Computed values

HSE06 run on monoclinic HfO2 (P21/c), Sr on Hf's site next to Zr on Hf's site, charge -1, spin 1/2, about C1 symmetry, nucleus: O with 1 O at 2.09 Å and 4 Hf at 2.18 to 2.42 Å, 2.09 Å from the atom with the most spin finished: ¹⁷O isotropic hyperfine coupling constant = -81.4 MHz, axial component of the ¹⁷O hyperfine tensor, (A∥ − A_iso)/2 = -65.8 MHz, ¹⁷O C_Q = -6.21 MHz, EFG asymmetry (V_xx − V_yy)/V_zz = 0.07, net unpaired spin inside the atomic Voronoi polyhedron = 0.402 electrons, integrated s spin density inside the atomic PAW sphere = 0.012 electrons
HSE06 run on alpha-alumina (R-3c, rhombohedral), Rh_Al center, charge +1, spin 1/2, about C1 symmetry, nucleus: O with 3 Al at 1.89 to 2.05 Å and 1 Rh at 1.98 Å, 1.98 Å from the atom with the most spin, mean of 2 alike finished: ¹⁷O isotropic hyperfine coupling constant = -1.81 MHz, axial component of the ¹⁷O hyperfine tensor, (A∥ − A_iso)/2 = -4.94 MHz, ¹⁷O C_Q = -4.31 MHz, EFG asymmetry (V_xx − V_yy)/V_zz = 0.82, net unpaired spin inside the atomic Voronoi polyhedron = 0.020 electrons, PAW-sphere p spin population of the atom = 0.014 electrons